Calculated properties

orthorhombic Li2CuO2 in Immm, No. 71 was studied in r2SCAN+U, where its G equals 50 GPa and its Young's modulus of elasticity equals 129 GPa.
Within r2SCAN meta-GGA, hexagonal Ir2Ge3 in P6_3/mmc, No. 194 is found to have a G of 57 GPa and a Young's modulus of elasticity of 154 GPa.